Calculations on the recoil ejection of GeH2 from the surface of (2×1)-reconstructed Si₀.₅Ge₀.₅(100) surface with one H bonded to each dimer atom and 3.3 HF per nm² added afterward (single 6.368 eV recoil event, entire GeH₂ fragment knocked perpendicularly away from the surface, initially held by 2 Ge–Si bonds with its Ge atom 3.16 Å lower than the highest atom, lateral cell area 1.22 nm², 0 K) with r2SCAN molecular dynamics yield a F_restoring on GeH₂ at t = 13.3 fs of 2.91 eV/Å, a F_restoring on GeH₂ at t = 28.3 fs of 3.54 eV/Å, a F_restoring on GeH₂ at t = 46.3 fs of 3.49 eV/Å, a F_restoring on GeH₂ at t = 74.8 fs of 2.32 eV/Å, a F_restoring on GeH₂ at t = 141.7 fs of 0.06 eV/Å and a F_restoring on GeH₂ at t = 222.34 fs of 0.01 eV/Å.